bixbyite Y2O3, N–H complex (N_O–H_i), charge +1, spin 1/2, about C1 symmetry, nucleus: H with 1 N at 1.04 Å and 3 Y at 2.43 to 2.66 Å, part of the defect, 1.04 Å from the atom with the most spin
functional: PBEsol on HSE06 geometries
remark: this charge is never the stable one
¹H isotropic hyperfine coupling constant: -30.9 MHz
¹H dipolar hyperfine coupling T (A∥ = a_iso + 2T): 20.0 MHz
Voronoi spin population of the atom: 0.037 electrons

clean alpha-Al2O3 (1-102), ordered monolayer of the phosphonic acid C8H19O3P (R-PO(OH)2 → RPO3H* + H*, R = octyl, H* on a surface anion), 4.11 molecules per square nanometre, with 1 in the computational cell
functional: rev-vdW-DF2
remark: this kind of calculation missed its lab check; such tilts were far too large
polar angle of the tail axis measured from the substrate normal: 45 deg

m-HfO2, S–Y complex (S_O–Y_Hf), charge +1, on the O site with 3 Hf at 2.04 to 2.14 Å, atom: S with 1 O at 1.71 Å, 3 Hf at 2.51 to 2.67 Å and 1 Y at 2.71 Å, part of the defect
functional: PBEsol ΔSCF on r²SCAN geometries
remark: such values missed their lab check, which had only other elements
S 2p core-level binding energy shift relative to substitutional S on the O site in charge state 0: 2.70 eV

N vacancy with added H near the Al2O3/GaN(0001) interface, interface 2 (Al2O3 on N-polar GaN(000-1)), 0.9 Å into the GaN
functional: HSE
remark: one site in one model; includes a wider rearrangement of the stack; the passivant doesn't stay bonded at the defect; an unsure charge correction; not checked against measurements
binding energy of H (positive for bound) referenced to the H interstitial 5.1 Å deep in GaN, EF at midgap of GaN: 0.86 eV

Si, substitutional S (S_Si), charge state q = 0
functional: r²SCAN
remark: rough, as its electronic state depends on the k-points
minimum sulfur–silicon separation r_min: 2.39 Å
2nd to 4th shortest S–Si interatomic distance: 2.49 Å

intermediate formed when WO(CH3)2F2 undergoes gas-phase ligand exchange with Al(CH3)3 to yield WO(CH3)3F and Al(CH3)2F, S = 0, new bonds formed and old bonds not yet broken
functional: ωB97X-V
Al-F internuclear distance for the bond formed in going from reactants to products: 1.76 Å
MBO(Al–F) for the bond formed during the reaction: 0.69

α-cristobalite SiO2(101) with 4.9 NH2 per nm², etch step (*O)2SiF2 + HCl(g) → (*O)SiClF2 + *OH (HCl breaking the Si-O back bond; once the site has reacted with 1 HF), 1.63 nm² cell
functional: HSE06-D3(BJ)//r²SCAN+rVV10 with a CCSD(T) cluster correction
remark: not checked against measurements; the surface is metastable, as it has a lower form
product energy minus the sum of the isolated reactant energies: 0.67 eV

SiC in F-43m, Mg on Si's site at the C core of the 30° Shockley partial, Burgers vector 1/6⟨112⟩, line along ⟨110⟩, glide plane (111), core structure: glide set, with its core atoms paired along the line, one defect per 12.3 Å of line
functional: HSE06 on r²SCAN geometries
remark: the same calculation in r2SCAN missed its lab check in Si
segregation energy to the dislocation with EF at VBM + 0.53 eV, sign chosen so that positive means attraction: 1.63 eV
segregation energy to the dislocation with EF at VBM + 2.23 eV, sign chosen so that positive means attraction: 0.92 eV